## adsorbed SiH3SiHSiH3 on tetragonal WSi2(112) (Si termination, 12.9 O/nm² preadsorbed), 1.24 nm² cell
optB88-vdW//rev-vdW-DF2 results
remark: the same calculation in rev-vdW-DF2 missed its lab check on clean surfaces; the surface itself rearranges; may include a further rebuilding of the surface
formation energy (reference species: SiH4(g), H2(g)): -0.62 eV
ΔΔE_ads vs. clean surface (positive = weaker binding): 0.54 eV